Within SevenNet-l3i5+D3(BJ) (machine-learned potential), ScAgSe₂ (P2₁2₁2₁) is found to have a formation energy from the elements of -1.09 eV per atom. Ba₃CaSe₄ (P4/mmm) was studied in HSE06, where its formation energy from the elements equals -2.23 eV per atom. Within r2SCAN+rVV10, TiSn₂S₆ (P-31m) is found to have a formation energy from the elements of -0.84 eV per atom. Sn₃SSeTe (C2/m) (57% unlike-species pairs, C2 ordering) was studied in PET-OMAD-S (machine-learned potential), where its formation energy from the elements equals -0.38 eV per atom.